With r2SCAN meta-GGA, we obtain for a (010) slab of NaVO₂(SeO₄)·H₂O [P2₁/c] a surface energy per unit area of 0.3 J/m².
Calculations on a (101̄1) slab of Hf₆C [R3̄] with r2SCAN meta-GGA yield a surface energy per unit area of 2.0 J/m².
Calculations on a (010) slab of W₄Nb₃La₇O₃₀ [P1̄] with r2SCAN meta-GGA yield a surface energy per unit area of 0.6 J/m².
With r2SCAN meta-GGA, we obtain for a (001) slab of Pd₆MnMg₂ [P4₂/mnm] a surface energy per unit area of 1.5 J/m².
Calculations on a (201) slab of SrTiAs₂O₈ [C2/m] with r2SCAN meta-GGA yield a surface energy per unit area of 0.7 J/m².
With r2SCAN+rVV10, we obtain for a (114) slab of Cu₂La₄O [I4/mmm] a surface energy per unit area of 1.1 J/m².
With r2SCAN meta-GGA, we obtain for a (110) slab of Ag₃LiO₄ [P1̄] a surface energy per unit area of 0.7 J/m².
Calculations on a (011̄1) slab of HgCsBr₃ [P3₁21] with r2SCAN+rVV10 yield a surface energy per unit area of 0.2 J/m².